Calculated properties

DFT-r2SCAN predicts that Pb4S2SeTe (R3m) (R3m order with 20% unlike pairs) has a density ρ of 7.800 g/cm^3 and an average nearest-neighbor distance ⟨dNN⟩ of 3.050 Å. DFT (LDA) predicts that Na5CuN2 (I4/mmm) (+1% uniaxial strain along [001]) has a density of states N(E) averaged over approximately EF ± 0.2 eV of 0.392 states/eV per atom, an energy relative to the unstrained structure of 0.710 meV atom⁻¹ and a σ_uniaxial (tensile > 0) of 1.182 GPa. DFT (LDA) gives AlGaY₂N₄ (C2/m, no. 12) a theoretical minimum direct band gap of 1.619 eV. DFT-r2SCAN predicts that CaMn2P2 (I4/mmm) (spins alternating (110) planes) has a net magnetization of 0.0 μB/atom. DFT-HSE06 predicts that ordered W₁.₅Mo₁.₅Ni (P4mm, no. 99) (shear strain of +1.5% between the [001] and [110] directions) has a theoretical E_gap of 0.0 eV. MACE-MPA-0 (machine-learned potential) gives Ga₄AuPdZr₂ (Amm2, no. 38) (remark: without LO-TO splitting) an ω_max(Γ) of 223 1/cm. DFT-r2SCAN gives PtBaK₂O₄ (I4̄m2, no. 119) an E_form of -1.6 eV per atom. DFT-PBEsol gives Ru₂SrS₆ (P3̄1m, no. 162) a cell volume per atom of 18 A^3/atom.